compound, symmetry, case, theory, remark, concentration of defects at which the phonon thermal conductivity at 300 K falls by 10% [per cm³], concentration of defects at which the phonon thermal conductivity at 300 K falls by 50% [per cm³]
α-Ga2O3, R-3c, "W on Ga's site, charge +3, no free-carrier scattering, averaged over directions", r²SCAN + T-matrix and Boltzmann transport, this method missed its lab check on dopants that give free carriers; the defect's scattering is probably a little low, 2.7e+19, 4.9e+20